Calculated properties

Crystal	Case	Theory	Distance from B to Mg (the 6 nearest Mg) [Å]	Stretching force constant between B and Mg (the 6 nearest Mg) [eV/Å²]
periclase (MgO)	O-site B, neutral, 3 unpaired electrons	PBEsol	2.21	5.3